[r2SCAN with spin–orbit coupling] orthorhombic Ba3Te2Se [#71]: undoped electrical conductivity over relaxation time at 900 K = 0.00014 ×10¹⁸ per Ω m s
[HSE06 with spin–orbit coupling] cubic cadmium zinc telluride (CdZn3Te4) [#215]: undoped electrical conductivity over relaxation time at 900 K = 8.1e-05 ×10¹⁸ per Ω m s